Simulation summary

grossite (CaAl4O7) was studied in fully quasi-harmonic phonons in HSE06 (with r²SCAN's k-mesh correction), where its directionally averaged coefficient of linear thermal expansion at room temperature from HSE06 within the full quasiharmonic approximation equals 2.8 ppm/°C. In experiments on it, the linear thermal expansion coefficient is 5 10⁻⁶/K (273 to 1123 K).

Within r²SCANh, Mn3SiO4F2 in Pnma is found to have an E_g (r2SCANh) of 3.61 eV and a r²SCANh direct–fundamental gap difference of 0.00 eV.

a (001)-oriented Ba2Zn(PO4)2 surface in C2/m was studied in r2SCAN, where its EA (semi-local DFT) equals 1.79 eV and its VBM depth below vacuum (semi-local functional) equals 5.96 eV.

a (041)-oriented Ba5In2Sb6 surface in Pbam was studied in r2SCAN, where its r2SCAN energy change on adsorption of NH3 without dissociation equals -0.79 eV.